Simulation summary

monoclinic HfO₂ (P2₁/c), Nᵢ-Sn_Hf complex, +2 charge state, S = 1/2, symmetry close to C1
functional: PBEsol on HSE06 geometries
spin population summed over all Hf atoms: 0.02 electrons
spin population summed over all N atoms: 0.60 electrons
spin population summed over all O atoms: 0.38 electrons
spin population summed over all Sn atoms: 0.01 electrons